First-principles data

With DFT-LDA, we obtain for Ge2 O8 Si1 Sn1 (C2/m) a shortest center-to-vertex distance in the Sn coordination polyhedron of 2.010 Å and a distance from Sn to its farthest first-shell neighbor of 2.021 Å.
Calculations on S2 Sn1 Te2 W1 (Cm) with PBE+D3(BJ) yield a shortest center-to-vertex distance in the Sn coordination polyhedron of 2.546 Å and a distance from Sn to its farthest first-shell neighbor of 2.565 Å.
Calculations on SnWO5 (Cc) with DFT (r2SCAN) yield a shortest center-to-vertex distance in the Sn coordination polyhedron of 1.940 Å and a distance from Sn to its farthest first-shell neighbor of 2.246 Å.
Calculations on Sn5Ge4Si (Cm) with DFT (r2SCAN) yield a shortest center-to-vertex distance in the Sn coordination polyhedron of 2.620 Å and a distance from Sn to its farthest first-shell neighbor of 2.833 Å.